Calculated properties

When a Rh-for-In substitution in cubic InP in F$\bar{4}$3m (net spin 1 μB at charge +1 and 2 μB at charge 0) is calculated with r2SCAN + one-dimensional multiphonon theory with HSE06 coupling (remark: the spin is unsure; from an extrapolated curve; such values missed their lab check badly, and real capture can be far faster), the direct NMP hole capture cross section, 300 K, charge state 0 is 2.9e-16 cm².

When calcium solute at the Σ9 (114)[1$\bar{1}$0] coincidence-site-lattice symmetric tilt boundary in bcc molybdenum (one solute atom per 0.84 nm²) is calculated with DFT-r2SCAN (remark: this method missed its lab check), the ΔE$_{seg}$ for the most stable segregation site, bulk Mo substitutional reference (negative = attractive) is -2.55 eV.

When the second intermediate in the aqueous cleavage of the Si-N bond of Si(OPO(OH)2)(OH)2-NHSiH3 (a cluster model of nitride in phosphoric acid) by HF with H3PO4 (3 further explicit waters, etchant at 1 mol/L, its parts already together, associative path; at this point: adduct) is calculated with ωB97M-V/SMD//B3LYP-D4, the Si-N WBO (bond to leaving group) is 0.42, the IAO-derived charge of the silicon center is 1.84 e, the IAO atomic charge on the departing N atom is -0.93 e and the Wiberg bond order of the new Si–F bond is 0.52.

When the band of the Si-O stretch of O bonded to Hf and Si (mixed with the Hf-O stretch of O bonded to Hf and Si; one mode per cell) at the reacting site after the step O-H* + Hf(OiPr)4 → O-Hf(OiPr)3* + iPrOH on hydroxylated α-cristobalite SiO$_2$(101) (single silanols, 4.9 OH/nm²) (1.6 nm² cell) is calculated with r2SCAN+rVV10 (remark: not checked against measurements; the product may have lower forms), the IR intensity per cell from the dynamic dipole normal to the surface is 270 km/mol.

When a free-standing (101) slab of tetragonal (P42/nmc) Hf$_{0.5}$Zr$_{0.5}$O$_2$ with 6 cation layers (indexed on a 3.6 × 3.6 × 5.2 Å cell, Hf and Zr in alternate planes, with 2 H2O taken up on each face, doped with 1 Si for Hf per 45 Å² cell, dopants in the middle layers) is calculated with PBEsol on r2SCAN+rVV10 geometries (remark: not checked against measurements), the reaction energy for Si doping from alpha-cristobalite, expelling monoclinic-phase HfO$_2$ is 0.765 eV per Si.

When the reaction of adsorbed WBr5 with adsorbed AlH2 to form adsorbed WBr4 and AlH2Br on W(110) is calculated with optB88-vdW//rev-vdW-DF2 (remark: the same calculation in rev-vdW-DF2 missed its lab check; the path may rise further; a much lower path may exist; only an estimate, as no saddle converged; further bonds break past the saddle), the ΔE‡ from the separately adsorbed reactants is 3.50 eV.

When Nb on Hf's site next to interstitial O in monoclinic HfO2 in P21/c (charge -2, spin 1/2, about C1 symmetry, nucleus: Hf with 7 O at 2.03 to 2.33 Å, 3.41 Å from the atom with the most spin) is calculated with DD-PBE0 on HSE06 geometries (remark: hardly checked against measurements for such a metal; the isotropic part lacks core polarization), the isotropic hyperfine coupling constant of ¹⁷⁷Hf is 9.93 MHz and the dipolar ¹⁷⁷Hf hyperfine coupling constant T (A∥ = a$_{iso}$ + 2T) is 0.38 MHz.

When the removal of one surface atom as GeCl(g) on H-passivated Ge(111) (one H per top Ge atom) in which 0.8 H/nm² have been swapped for Cl (1.25 nm² cell) is calculated with HSE06//r2SCAN+rVV10 (remark: not checked against measurements; an upper bound), the minimum removal energy over the sites sampled, any ligands coming from the surface is 4.81 eV.

When the gas-phase oxidative addition CuCp + CH3CH2I → Cu(C2H5)CpI is calculated with ωB97X-D3(BJ) (remark: a species has a lower, rearranged form), the Hirshfeld charge at the Cu center of the product is 0.47 e.

When an O atom (neighbours Ga at 1.96 Å (which has 4 O), Ga at 1.98 Å (4 O), Zn at 1.98 Å (4 O), Zn at 2.24 Å (4 O); 2.81 Å from the defect) at an O vacancy (charge +2; the missing O was bonded to 2 Ga and 2 Zn; nearest metals Zn at 2.1 Å, Ga at 2.5 Å, Zn at 2.5 Å, Ga at 3.3 Å and Ga at 3.3 Å) in amorphous In-Ga-Zn oxide (In:Ga:Zn = 1:3:6) (1 eV broadening, energy scale calibrated to ZnO's measured peak) is calculated with r2SCAN with a full core hole (remark: such values missed their lab check; a learned potential made the glass; includes a lasting rearrangement of the glass), the O K-edge XANES onset energy at σ = 0.25 Mb is 532.46 eV, the O K-edge XAS centroid (528–548 eV) is 538.49 eV, the O K-edge XAS peak position (1st of 3 peaks) is 534.1 eV, the energy of the 2nd of 3 maxima in the oxygen K-edge X-ray absorption spectrum is 537.4 eV and the oxygen K-edge NEXAFS peak position (3rd peak out of 3) is 545.5 eV.

We ran DFT-r2SCAN on Mo_Zn-doped Zn$_2$SnO$_4$ (P$_{4122}$) at 3.12% Zn-site occupancy, 7.7×10²⁰ cm⁻³ (periodic array of neutral dopants, site beside 6 O, at the undoped r2SCAN lattice, no spin-orbit coupling) (remark: the same calculation in HSE06 missed its lab check) and found that its theoretical ΔE$_g$ on doping (host-like band edges) is 0.020 eV.

We ran DFT-HSE06 on interstitial Cl in cubic La2O3 in Ia-3 (remark: this charge state isn't settled) and found that its shortest Cl–O separation, defect charge +3 is 1.58 Å.